Computed values

Within r2SCAN meta-GGA, a Ga atom (bonded to 4 O; 3.10 Å from the defect) at interstitial H (charge -1; as a hydroxyl; nearest metals Ga at 2.4 Å, Zn at 2.5 Å, Ga at 3.1 Å, Ga at 3.6 Å and Zn at 3.6 Å) in a-InGaZnO4 at a low density of 5.24 g/cm³ (remark: such values missed their lab check; a learned potential made the glass; it may ionize in a larger cell; metals trap two of the electrons, and in HSE06 such forms are almost never as stable as charge +1; includes a lasting rearrangement of the glass) is found to have a gallium-71 quadrupolar coupling C_Q of -14.7 MHz and an electric field gradient asymmetry parameter of 0.66.